We ran DFT (r2SCAN) on an O atom (bonded to 2 In and 1 Zn; to 3 In and 1 Zn without the defect; 1.82 Å from the defect) at an O vacancy holding one H (charge +1; as H on metal; the missing O was bonded to 3 In and 1 Zn; nearest metals Zn at 2.2 Å, In at 2.2 Å, In at 2.3 Å, In at 2.3 Å and Zn at 3.4 Å) in amorphous In-Zn-O with In:Zn = 2:1 (remark: such values missed their lab check; a learned potential made the glass) and found that its ¹⁷O quadrupolar coupling constant C_Q is 4.47 MHz and its asymmetry parameter η of the electric field gradient tensor is 0.53.
When an O atom (bonded to 1 In, 1 Ga and 2 Zn; 2.86 Å from the defect) at interstitial H (charge +1; as a hydroxyl; nearest metals Zn at 2.4 Å, Ga at 2.5 Å, Ga at 2.5 Å, In at 2.6 Å and In at 3.0 Å) in InGaZnO4 (amorphous, low density, 5.53 g/cm³) is calculated with DFT (r2SCAN) (remark: not checked against measurements; a learned potential made the glass; without the cell's charged background, about 0.2 eV higher per unit of positive charge; with the core hole its sign may differ), the O 1s binding energy shift in the initial-state approximation, relative to the O mean in the pristine film is 0.41 eV and the O 1s BE shift (initial state only, same atom, defective minus pristine) is 0.34 eV.
We ran transition-state theory on HSE06-D3(BJ)//r²SCAN+rVV10 on the reaction [C5H7O2]* + Mo(MeCp)(CO)2(NO) → [C5H7O2]Mo(MeCp)(CO)(NO)* + CO (Mo(MeCp)(CO)2(NO) = dicarbonyl(methylcyclopentadienyl)(nitrosyl)molybdenum) at a full inhibitor layer of acetylacetone (enol) (bound by Hacac + NH2* → C5H7O2* + NH3; 3.4 per nm²) on a-Si3N4 with 4.3 NH2/nm² and 4.3 NH/nm² (surface cell area 1.16 nm², p = 10 Pa) (remark: not checked against measurements; from a constrained structure, not a true saddle; its edge-sharing tetrahedra may be unusually reactive; one patch of a glass that a learned potential made; the slab has a lower form; with estimated vibrations) and found that its Arrhenius activation energy Ea with the adsorbed state as initial state, T = 250 °C is 1.79 eV, its log10[k(250 °C)/s⁻¹] for the adsorbed precursor state reacting is -4.9, its log10(k_rev/s⁻¹) at 250 °C is 6.1 and its base-10 logarithm of the reactive sticking coefficient, 250 °C is -17.6.
When a slab model of the tetragonal ZrO2 (101) surface (P42/nmc, free-standing, 5 cation layers) (hkl in the 3.6 × 3.6 × 5.2 Å cell setting, NH-for-O substitution at 4 per 45 Å² on each face) is calculated with r²SCAN+rVV10 (remark: not checked against measurements; sensitive to the arrangement of H; the k-mesh can miss a band edge), the electron affinity from the bulk CBM, averaged over both surfaces is 1.38 eV.